## the gas-phase dissociation AlMe2(NEt2) → AlMe2 + NEt2
B2GP-PLYP-D3(BJ)//ωB97X-D3(BJ) results
remark: not checked against measurements
dissociation energy at 0 K: 4.04 eV